C interstitial at the Σ27 boundary joining (1 -4 1) and (-11 -4 5) planes of two bcc Mo grains, asymmetric, misorientation 35.4°, site ranked 1 of 67 from the most stable by a learned potential, 0.79 solute atoms per nm²
functional: DFT-r2SCAN
remark: the solute changed the boundary's structure
nearest-neighbour C–Mo spacing (minimum): 2.05 Å
Bader-analysis charge state of the carbon solute (negative = electrons gained): -1.47 e
Voronoi polyhedron volume of the C impurity: 10.9 Å^3